Calculated properties

DD-PBE0 on HSE06 geometries run on hafnon (hafnium silicate), point defect La_Hf, charge +1, spin 1, about C1 symmetry, nucleus: Si with 4 O at 1.60 to 1.65 Å, 1.65 Å from the atom with the most spin, mean of 2 alike (remark: the defect's images may have set the spin's place) finished: spin-up minus spin-down electron count in the atom's Voronoi cell = -0.008 electrons